compound; symmetry; system; method; remark; result
Zn₂GeSe₄; No. 121; -; HSE06 hybrid DFT; -; calculated lowest direct bandgap 2.53 eV
zinc titanium niobium oxide (ZnTiNb₂O₈); No. 3; -; r2SCAN meta-GGA; -; ε_elec from r2SCAN 5.79
magnesium indium nitride (Mg₂InN); No. 194; -; HSE06 hybrid DFT; "without scattering by electrons; metallic, and in good metals electrons carry most of the heat; the lattice part leaves out scattering by electrons, so may be too high"; "electronic part of the thermal conductivity (WF law, r2SCAN, 300 K) 18.00 W m⁻¹ K⁻¹; κ_ph(300 K) along a from HSE06 Boltzmann transport calculations 9.74 W m⁻¹ K⁻¹; bb component of the lattice thermal conductivity tensor at 300 K (BTE with HSE06 force constants) 9.74 W m⁻¹ K⁻¹; lattice part of the thermal conductivity parallel to c at 300 K (Boltzmann transport theory, HSE06 hybrid DFT) 2.00 W m⁻¹ K⁻¹; mean lattice contribution to the thermal conductivity at 300 K with all elements monoisotopic (Boltzmann equation, HSE06) 7.51 W m⁻¹ K⁻¹; κ_L along the highest-κ_L direction (BTE, HSE06, 300 K) 9.74 W m⁻¹ K⁻¹"
pyrochlore Cd₂Sb₂O₇; -; -; r2SCAN meta-GGA; -; "electronic part of the relative permittivity (ε_el) 4.23; lowest zone-centre optical mode frequency 79 cm-1; maximum zone-center phonon frequency with LO-TO splitting 831 cm-1"
yttrium gallium oxide (Y₄Ga₂O₉); No. 14; compare: mixture; DFT-LDA; -; calculated LDA band gap 3.65 eV
magnesium cadmium zinc oxide (Mg₁₄CdZnO₁₆); No. 123; -; HSE06 hybrid DFT; -; average volume per atom 9.6 A^3/atom
Gd₃As₂Te; No. 164; -; r2SCAN meta-GGA; -; "crystallographic density D_x 7.67 g/cc; E_compound − E_competing phases -9 meV per atom; cohesive energy per atom 5.09 eV atom⁻¹; Fermi-level density of states 0.30 per eV per atom"
TiTa6Mo5; Cmmm; -; the Boltzmann equation for a metal (on r2SCAN's electron-phonon coupling, with PBEsol's spin-orbit correction); -; "r2SCAN electron mean free path at 300 K, including any spin-orbit correction 4.9 nm; phonon contribution to the electrical resistivity at 300 K at the r2SCAN level, with any spin-orbit coupling (SOC) correction included 22.15 μΩ-cm; r2SCAN resistivity of a square wire of width 8 nm at 300 K, including any spin-orbit correction 21.9 μΩ-cm; Drude relaxation time at 300 K (r2SCAN, with any spin-orbit correction) 8.5 fs; ratio of worst-direction to best-direction resistivity in r2SCAN, after any SOC correction 2.01; phonon-limited resistivity at 300 K along the most conductive direction (r2SCAN, with any spin-orbit correction) 15.69 μΩ-cm"